Computed values

harmonic transition-state theory on RPBE//rev-vdW-DF2 gives the elementary step SiH2CH3* → CH3* + SiH2* on Ni-terminated δ-phase Ni2Si(100) (b < a < c setting) a log10 of the forward rate constant in s⁻¹ (200 °C) of 0.9, a log10 of the forward rate constant in s⁻¹ (300 °C) of 2.9, a log10 of the forward rate constant in s⁻¹ (400 °C) of 4.3 and a log10 of the backward rate constant in s⁻¹ (300 °C, per site at unit coverages) of 11.1.